Simulation summary

crystal, space group, functional, result
WNb₂B₂, "P4/mbm, no. 127", r2SCAN, nearest neighbours (B–B) 1.90 Å; nearest neighbours (Nb–B) 2.44 Å; nearest neighbours (W–B) 2.48 Å
Mo₅Nb₂Ti₅, "C2/m, no. 12", r2SCAN, interband ε2 (0.5 eV) 145; interband ε2 (0.75 eV) 81; interband ε2 (1 eV) 54; interband ε2 (1.25 eV) 40; interband ε2 (1.5 eV) 32; interband ε2 (2 eV) 25
Sn₃Pd₄Mg, "I4/mmm, no. 139", r2SCAN, unscreened plasma energy of free electrons 6.11 eV; least unscreened plasma energy over polarisations 5.22 eV; lowest plasmon 11.71 eV; plasmonic quality −ε1/ε2 at 633 nm 0.81; sunlight absorbed by an opaque piece 32 %; daylight through a 10 nm film 35 %
AlAu₆Ti₂, "P4₂/mnm, no. 136", r2SCAN, mean interband ε2 from 800 to 2500 nm 37
Zn₄IrNi₅, "P4/mmm, no. 123", r2SCAN, absorption of a small sphere in water (400 to 700 nm) 20 μm²/μm³; absorption of a small sphere in water (700 to 1350 nm) 4.3 μm²/μm³
UNaRbCl₆, "P3̄1c, no. 163", HSE06, sizes of the largest moments within atomic spheres (U) 1.88 μB
TcNpCa₂N₅, "Cmc2₁, no. 36", r2SCAN, energy of formation -1.0 eV per atom
HgTi, "P4/mmm, no. 123", r2SCAN, nearest neighbours (Ti–Hg) 2.96 Å
Sr4MgSi2N6, Fddd, HSE06, calculated least direct gap 3.30 eV; calculated band gap with spin-orbit coupling 3.07 eV
YbO, Fm-3m, r2SCAN, "electrons per atom (filled shells, Yb 5d) 1.1; band centre from the Fermi level (filled shells, Yb 5d) -4.96 eV; electrons per atom (filled shells, Yb 4f) 13.7; band centre from the Fermi level (filled shells, Yb 4f) -0.31 eV; electrons per atom (filled shells, O 2p) 4.8; band centre from the Fermi level (filled shells, O 2p) -5.88 eV"
AuKCsSb, "P2₁/m, no. 11", HSE06, calculated band gap 1.2 eV
ZrNp₃Na₄S₈, "R3̄m, no. 166", HSE06, calculated band gap 0.0 eV